First-principles data

AgIn4F12 (space group I4/mmm) was studied in r2SCAN, where its real part of the dielectric constant at a wavelength of 633 nm equals 0.32 and its imaginary part of the dielectric constant at a wavelength of 633 nm equals 0.22.

Within r2SCAN+rVV10 shifted to the HSE06 gap, Cs2PbO2 (space group P-1) is found to have a n_∞ of 1.98, an ε_∞ of 3.93, a real refractive index (589 nm) of 2.08, a long-wavelength birefringence of 0.060, a Δn at 589 nm of 0.073 and a direct absorption onset at α = 1 μm⁻¹ of 3.18 eV.

Cu2GaS3 (space group Imm2) was studied in r2SCAN (remark: metallic, and in good metals electrons carry most of the heat), where its B/G equals 2.68, its speed of sound (longitudinal) equals 5.37 km s⁻¹, its speed of sound (transverse waves) equals 2.68 km s⁻¹, its average speed of sound equals 3.01 km s⁻¹, its θ_D equals 341 K and its glass limit of κ_lat equals 0.86 W/mK.

RhPt3 (space group I4/mmm) was studied in r2SCAN, where its colour parameter L* equals 90, its CIELAB a* equals 0.00, its CIE 1976 b* coordinate equals 2 and its C* equals 2.

LaCu2GeSi (space group I4mm) was studied in r2SCAN, where its Cu quadrupolar coupling magnitude equals 6.56 MHz, its highest NQR transition frequency for Cu equals 3.29 MHz, its principal component of the electric field gradient at the germanium site equals 6.12 ×10²¹ V/m², its η_Q(Ge) equals 0.00, its Ge quadrupolar coupling magnitude equals 29.0 MHz and its highest NQR transition frequency for Ge equals 4.84 MHz.

Within r2SCAN, CaLaCu3 (space group Cmcm) is found to have a shear modulus of elasticity of 16.2 GPa, an E-modulus of 44.1 GPa, a Poisson's ratio σ of 0.36, a theoretical density of 5.61 g/cm^3, a bulk modulus −V(∂P/∂V) of 51.3 GPa and a universal elastic anisotropy index of 0.19.

Within r2SCAN+rVV10, Tl3Pb2SbS6 (space group C2/m) is found to have an average atomic basin volume of thallium from Bader analysis of 29.4 Å3, an average atomic basin volume of lead from Bader analysis of 24.6 Å3, an average atomic basin volume of antimony from Bader analysis of 15.8 Å3 and an average atomic basin volume of sulfur from Bader analysis of 27.0 Å3.

The 121Sb Mössbauer effect in LaSbS2Br2 (space group P2_1/c) was studied in r2SCAN+rVV10, where its ⟨δ⟩ relative to InSb equals -4.89 mm/s.

Within r2SCAN+U, Cs2CaPuI6 (space group Fm-3m) is found to have a magnetization of 0.14 T.

Within r2SCAN, Ta3Co3N (space group Fd-3m) is found to have a shear modulus of elasticity of 95.2 GPa, an E-modulus of 253 GPa, a Poisson's ratio σ of 0.33, a theoretical density of 13.7 g/cm^3, a bulk modulus −V(∂P/∂V) of 244 GPa and a universal elastic anisotropy index of 0.27.

Within r2SCAN, Na8HfP4 (space group Fd-3m) is found to have an electron effective mass of 0.63 m0.

SrRu4P3 (space group P4/mmm) was studied in r2SCAN, where its wavelength of the reflectance dip equals 510 nm and its minimum reflectance of the dip equals 42 %.

Pd3PtSe4 (space group P42/m) was studied in r2SCAN, where its real part of the dielectric constant at a wavelength of 633 nm equals 4.4 and its imaginary part of the dielectric constant at a wavelength of 633 nm equals 18.

C12H12Cl3N2Sb (space group P-1) was studied in r2SCAN+rVV10, where its formation energy relative to the convex hull equals 190 meV/atom, its E_coh per atom equals 4.75 eV/atom, its theoretical density equals 1.95 g/cm^3 and its formation energy per atom including spin-orbit coupling equals -0.183 eV/atom.

Within r2SCAN, Ba4Ag (space group Fdd2) is found to have an Ag local moment of 0.06 Bohr magnetons.

Within r2SCAN, CuPO4 (space group Pnma) is found to have an electron effective mass of 0.54 m0.